When Au replacing Mo in alpha-molybdenum trioxide (Pnma, no. 62) is calculated with hybrid DFT (HSE06), the shortest Au–O separation, defect charge -4 is 2.03 Å, the Au dopant offset from the lattice site at q = -4 is 0.09 Å, the shortest Au–O separation, defect charge -5 is 2.02 Å and the Au dopant offset from the lattice site at q = -5 is 1.03 Å.
When Au replacing Ti in PZT 50/50 (Pb<sub>2</sub>ZrTiO<sub>6</sub>) (R3m, no. 160) is calculated with DD-RSH-CAM, the shortest Au–O separation, defect charge +1 is 1.97 Å, the Au dopant offset from the lattice site at q = +1 is 0.17 Å, the shortest Au–O separation, defect charge -1 is 1.98 Å, the Au dopant offset from the lattice site at q = -1 is 0.12 Å, the shortest Au–O separation, defect charge -3 is 1.98 Å and the Au dopant offset from the lattice site at q = -3 is 1.08 Å.